rutile tin dioxide, Ga$_\text{Sn}$, charge -1, atom: Sn with 6 O at 2.05 to 2.09 Å, 3.1 Å from the defect; PBEsol ΔSCF on r²SCAN geometries (remark: such values missed their lab check, which had only other elements); Sn 3d core-level shift relative to the perfect crystal -0.42 eV